tetragonal In7Pd2Sc (I4/mmm) was studied in LDA (remark: doubtful: it includes the strain energy of another functional's geometry), where its formation energy equals -0.4 eV/atom.
The (010) surface plane of orthorhombic CaBa5 (Amm2) (8.5 Å slab) was studied in GGA-PBEsol, where its calculated band gap equals 0.0 eV.